{"compound": "CH3OH(ads) on Br-precovered Mo(321) with an Br areal density of 6.3 × 10^14 cm⁻²", "system": "supercell area of 1.11 nm²", "method": "optB88-vdW//rev-vdW-DF2", "remark": "the same calculation in rev-vdW-DF2 missed its lab check on clean surfaces", "adsorption energy (negative if bound) [eV]": -0.81, "change in adsorption energy from the clean surface (positive if weaker) [eV]": 0.24}
{"compound": "NiI2 surface species on a NiAl(100) slab with aluminum termination", "method": "r²SCAN+rVV10//rev-vdW-DF2", "remark": "the same calculation in rev-vdW-DF2 missed its lab check", "adsorption energy (negative if bound) [eV]": -5.37, "formation energy (against Ni(s), HI(g) and H2(g)) [eV]": -4.79}